Calculated properties

formula & system & method & QTAIM charge of the Ba atom with the defect in the 0 charge state [e] & QTAIM charge of the Ba atom with the defect in the -2 charge state [e] \\
\hline
ferroelectric orthorhombic HfO$_2$ & substitutional barium on the hafnium site (Ba$_{Hf}$) & r2SCAN & 1.58 & 1.52 \\